Simulation summary

According to PBEsol on HSE06 geometries, Ga on Al's site next to La on Al's site in α-Al2O3 (R-3c) (charge -1, spin 1/2, about C1 symmetry) (remark: this charge is never the stable one) has a net spin magnetization summed over all Al sites of 0.05 electrons, a net spin magnetization summed over all Ga sites of 0.39 electrons, a net spin magnetization summed over all La sites of 0.01 electrons and a net spin magnetization summed over all O sites of 0.55 electrons. According to DD-PBE0 on HSE06 geometries, a V_{N}-Zr_{Al} pair in AlN (charge +1, spin 1/2, about Cs symmetry) has a net spin magnetization summed over all Al sites of 0.33 electrons, a net spin magnetization summed over all N sites of 0.21 electrons and a net spin magnetization summed over all Zr sites of 0.46 electrons. At the r2SCAN on HSE06 geometries level, a B_{Mg}-Al_{Mg} pair in MgO (charge +1, spin 1/2, about Cs symmetry) shows a net spin magnetization summed over all Al sites of 0.00 electrons, a net spin magnetization summed over all B sites of 0.66 electrons, a net spin magnetization summed over all Mg sites of 0.06 electrons and a net spin magnetization summed over all O sites of 0.28 electrons. According to DD-PBE0 on HSE06 geometries, a N_{C}-Al_{C} pair in diamond (C) (charge +1, spin 1/2, about Cs symmetry) (remark: probably depends on the cell's size) has a net spin magnetization summed over all Al sites of 0.05 electrons, a net spin magnetization summed over all C sites of 0.95 electrons and a net spin magnetization summed over all N sites of 0.00 electrons.